Calculated properties

When one S atom on free-standing monolayer h-BN with a Stone–Wales defect (side-asymmetric relaxed defect, upper side defined by convention) is calculated with r2SCAN+rVV10 (remark: r2SCAN+rVV10 missed the one such barrier measured; bonds of the sheet break open; new bonds form within the sheet; leaves out a step that changes one of the sheet's bonds; the atom heals the defect; only between two bound sites, not for getting free), the barrier to pass through the sheet from where it lands (from above) is 1.71 eV and the barrier to pass through the sheet from where it lands (from below) is 1.71 eV.

We ran rev-vdW-DF2 on r2SCAN+rVV10 geometries on single Sr atom on unsupported 1H-phase WS2 monolayer with a pore left by removing one W and its full shell of six S (remark: not checked against measurements; the empty opening is metastable; leaving the opening costs more) and found that its barrier to pass through the sheet from where it lands is 0.78 eV.

When single magnesium adatom on suspended monolayer GaS without defects is calculated with rev-vdW-DF2 on r2SCAN+rVV10 geometries (remark: not checked against measurements; the highest hop lies on one face, not in the crossing), the barrier to pass through the sheet from where it lands is 1.45 eV.

We ran HSE06+rVV10 on r2SCAN+rVV10 geometries on one Fe adatom on unsupported graphene with a four-atom hole (a C and its three first neighbours) whose 6 dangling bonds are each passivated by one H (remark: not checked against measurements; leaving the opening costs more) and found that its barrier to pass through the sheet from where it lands is 0.88 eV.

When single Li atom on suspended 1H-MoS2 monolayer with a nearest opposite-face pair of S vacancies at 6% biaxial tension is calculated with RPBE on r2SCAN+rVV10 geometries (remark: not checked against measurements), the barrier to pass through the sheet from where it lands is 1.83 eV.

When single Re atom on S-deficient freestanding monolayer 1T-TiS2, with a closest pair of S atoms removed from the top and bottom surfaces is calculated with rev-vdW-DF2 on r2SCAN+rVV10 geometries (remark: not checked against measurements; the empty opening is metastable; a trap on the path costs more to leave; assumes that the spin changes freely), the barrier to pass through the sheet from where it lands is 0.87 eV.

When isolated Re atom on free-standing monolayer 1H-MoS2 with one ring bounded by three vacant S columns is calculated with rev-vdW-DF2 on r2SCAN+rVV10 geometries (remark: not checked against measurements; a trap on the path costs more to leave; leaving the opening costs more), the barrier to pass through the sheet from where it lands is 0.92 eV.

When Mg adatom on free-standing single-layer 1T-PtSe2 with a V_Pt monovacancy is calculated with r2SCAN+rVV10 (remark: not checked against measurements; may not be converged; a trap on the path costs more to leave; from below, a trap on the path costs more to leave; leaving the opening costs more; this method shows no barrier at that structure), the barrier to pass through the sheet from where it lands (from above) is -0.16 eV.

We ran rev-vdW-DF2 on r2SCAN+rVV10 geometries on single In atom on suspended 1H-MoS2 monolayer with a nearest opposite-face pair of S vacancies at 2% biaxial tension (remark: not checked against measurements) and found that its barrier to pass through the sheet from where it lands is 2.95 eV.

When one Nb atom on a substrate-free GaSe single layer with an isolated Se vacancy in the uppermost Se plane is calculated with HSE06+rVV10 on r2SCAN+rVV10 geometries (remark: not checked against measurements; a trap on the path costs more to leave; from below, a trap on the path costs more to leave; assumes that the spin changes freely; leaving the opening costs more; this method shows no barrier at that structure), the barrier to pass through the sheet from where it lands (from below) is -0.05 eV.